Calculated properties

r2SCAN predicts that Pb3GeS4 [P-1] has a computed least direct gap of 1.16 eV and a computed band gap with spin-orbit coupling of 0.89 eV.